1. tungsten carbide (WC) (space group P6̄m2), vacancy-mediated Bi diffusion, on the C sublattice, in a pair with one C vacancy: r²SCAN Bader charge of Bi in the lowest-energy configuration -0.29 e, m_Bi, lowest-energy state 0 Bohr magnetons, relaxation volume Ω_rel of the lowest-energy state 22.0 Å3, d_min(Bi-W) in the lowest-energy configuration 2.45 Å, d_min(Bi-C) in the lowest-energy configuration 2.97 Å
2. Bi_Nb substitutional defect in amorphous Ni₆₀Nb₄₀, sample mean, one value per site: r²SCAN (remark: a learned potential made the glass) electrons lost by Bi according to Bader charge analysis -0.22 e, V_Bader(Bi) 21.3 Å3, magnetic moment on Bi 0 Bohr magnetons, shortest interatomic distance from Bi 2.67 Å
3. Ge, Bi_Ge–Al_Ge complex, at the measured lattice, charge 0, atom: Bi with 1 Al at 2.68 Å and 3 Ge at 2.68 Å, part of the defect: r²SCAN ground-state Bader charge of Bi -0.28 e
4. Ti₃SiC₂ (space group P6₃/mmc), vacancy-mediated Bi diffusion, on the Si sublattice, in a pair with one Si vacancy: r²SCAN Bader charge of Bi in the lowest-energy configuration -0.88 e, m_Bi, lowest-energy state 0 Bohr magnetons, relaxation volume Ω_rel of the lowest-energy state 10.3 Å3, d_min(Bi-Ti) in the lowest-energy configuration 2.71 Å, d_min(Bi-Si) in the lowest-energy configuration 3.10 Å
5. tantalum nitride (Ta₄N₅) (space group I4/m), additional atom of bismuth, having replaced one Ta by kick-out, that Ta pushed off its site: r²SCAN QTAIM atomic charge q(Bi) 1.72 e, magnetic moment on the Bi atom 0 Bohr magnetons, V_rel 21.7 Å3, minimum Bi-N distance 2.14 Å